DFT results

HSE06 (partly with r2SCAN force constants) + T-matrix and Boltzmann transport gives a carbon-for-gallium substitution (C(Ga)) in zinc-blende gallium phosphide (F-43m) (defect charge -1, C in a relaxed off-site position, scattering by free carriers excluded, 1e20 defects per cm³) (remark: the same calculation in r2SCAN missed its lab check on dopants that give free carriers; the defect's scattering is probably a little low; from a small supercell, whose images affect the defect strongly) a phonon thermal conductivity degradation (T = 300 K) of 63 % and an extra thermal resistivity at room temperature of 15 m K/kW.